{"compound": "La3SeS3", "space_group": "R-3, #148", "method": "HSE", "calculated bandgap [eV]": 0.00}
{"compound": "PdAu2Bi", "space_group": "Pmmn", "method": "r²SCAN", "average Pd Bader charge [e]": -0.19, "average Au Bader charge [e]": -0.24, "average Bi Bader charge [e]": 0.67}
{"compound": "TaPdP2", "space_group": "Pnma, #62", "method": "r²SCAN", "ε_2 at 3 eV excluding the intraband (Drude) term": 15, "ε_2 at 5 eV excluding the intraband (Drude) term": 12}
{"compound": "Zr2TiNi2Pd2As4", "space_group": "Pm", "method": "r²SCAN", "average Zr Bader charge [e]": 1.65, "average Ti Bader charge [e]": 1.45, "average Ni Bader charge [e]": -0.11, "average Pd Bader charge [e]": -0.61, "average As Bader charge [e]": -0.83}
{"compound": "NbIr5Al4", "space_group": "P4/mmm", "method": "r²SCAN", "volume [Å3/atom]": 13.9}
{"compound": "C10H18N2O6Zn2", "space_group": "P21/c", "method": "r²SCAN+rVV10", "average N Bader charge [e]": -1.10, "average H Bader charge [e]": 0.12, "average Zn Bader charge [e]": 1.31, "average C Bader charge [e]": 0.51, "average O Bader charge [e]": -1.28}
{"compound": "Ba3CaBi6Se13", "space_group": "P21/m", "method": "r²SCAN+rVV10", "average Ba Bader charge [e]": 1.46, "average Ca Bader charge [e]": 1.50, "average Bi Bader charge [e]": 1.13, "average Se Bader charge [e]": -0.98}
{"compound": "C13H11FO4", "space_group": "P-1, #2", "method": "r²SCAN+rVV10", "stiffness coefficient c45 [GPa]": 0.5, "stiffness coefficient c46 [GPa]": -2.6, "stiffness coefficient c56 [GPa]": 0.8}